rock-salt SnTe by rev-vdW-DF2 => energy relative to the Cmcm structure -35.37 meV/atom
B6NP3Sb2 in P3m1, no. 156 by DFT-PBEsol => density of states within about 0.4 eV of the Fermi level 0.059 states/eV per atom